Simulation summary

crystal, symmetry, system, functional, result
monoclinic GaNi₄Ta, C2/m, "(010)-oriented surface, 3.9 Å film", HSEsol, D(E) averaged from about 0.2 eV below to about 0.2 eV above EF 0.480 states/eV per atom
RuCoAl2, Pmm2, -, HSE06 hybrid DFT, D(E) averaged from about 0.4 eV below to about 0.4 eV above EF 0.311 states/eV per atom
rhombohedral Sn₄AgNi₂, R-3m, "Ni-site Mn, 1 in 8", GGA-PBEsol, length of lattice vector a 4.223 Å; lattice constant c 26.67 Å; mean dopant-site bond length (CN = 8) 2.672 Å; volumetric strain based on volume per atom 0.800 %
orthorhombic Zn₄Pt₃La₂Mg, C222, "Zn-site Al (site 1 of 3), 1 in 12", r²SCAN+SOC, D(E) averaged from about 0.4 eV below to about 0.4 eV above EF 0.520 states/eV per atom